Simulation summary

W2Ta2C3 [C2/m, No. 12] | PBEsol (remark: without LO-TO splitting) | ω_max(Γ) 733 1/cm